Calculated properties

formula & symmetry & case & functional & result \\
\hline
HgGeSe2 & Pmn21 & (100) surface, 7.8 Å film & GGA-PBEsol & average nearest-neighbor distance 2.436 angstrom; vertical distance between the film's topmost and bottommost nuclei 7.093 angstrom; minimum distance between any two atoms 2.307 angstrom \\
C40 NbSi2 & P6222 & - & GGA-PBEsol & density of states within about 0.4 eV of the Fermi energy 0.332 states/eV per atom \\